Calculated properties

NiNpSn2O8 (space group Cmmm) by r2SCAN+U => calculated lowest direct bandgap 1.84 eV, calculated band gap in the presence of spin-orbit coupling 1.70 eV
BaSr2PbS4 (space group #74) by r2SCAN+rVV10 => calculated lowest direct bandgap 2.87 eV, calculated band gap in the presence of spin-orbit coupling 2.47 eV
Bi2MnSnO6 (space group R3) by HSE06 => calculated lowest direct bandgap 3.36 eV, calculated band gap in the presence of spin-orbit coupling 2.92 eV
C4H18B12 (space group C2/c) by HSE06 => calculated lowest direct bandgap 5.12 eV, calculated band gap in the presence of spin-orbit coupling 5.05 eV
Cs4HgAs2 (space group R-3m) by HSE06 => calculated lowest direct bandgap 1.62 eV, calculated band gap in the presence of spin-orbit coupling 1.30 eV, calculated lowest direct bandgap including spin-orbit interaction 1.53 eV
RbKSrCl4 (space group #107) by HSE06 => calculated lowest direct bandgap 5.97 eV, calculated band gap in the presence of spin-orbit coupling 5.88 eV
Sr2P3 (space group #14) by r2SCAN+rVV10 => calculated lowest direct bandgap 1.36 eV
C14H10ClN3O3S (space group #2) by HSE06 => calculated lowest direct bandgap 2.94 eV, calculated band gap in the presence of spin-orbit coupling 2.93 eV